Relaxed structures from a DFT study of the gas-phase abstraction W(CH3)6 + OH → W(CH2)(CH3)5 + H2O

They can include metastable forms and fragments. Learned potentials proposed many of the starting structures.

The reactants' complex (6 C, 19 H, 1 O and 1 W atoms, doublet), relaxed in ωB97X-D3(BJ):
27
pbc="F F F"
W 0.223 -0.068 0.24
C 0.323 -2.157 -0.143
H 0.107 -2.373 -1.201
H 1.373 -2.438 0.055
H -0.328 -2.775 0.491
C -0.926 1.127 1.649
H -1.824 1.617 1.255
H -0.266 1.899 2.079
H -1.23 0.452 2.468
C 1.384 -0.181 2.017
H 1.807 0.801 2.285
H 2.222 -0.861 1.785
H 0.843 -0.581 2.887
C 1.907 0.293 -1.009
H 2.298 1.321 -1.008
H 2.697 -0.385 -0.64
H 1.668 -0.001 -2.044
C -1.845 -0.591 -0.185
H -2.561 0.238 -0.249
H -1.909 -1.194 -1.108
H -2.158 -1.25 0.643
C -0.377 1.678 -0.92
H -0.07 1.607 -1.977
H 0.224 2.497 -0.485
H -1.433 1.974 -0.864
O -0.967 -0.766 -3.194
H -1.18 0.117 -2.826
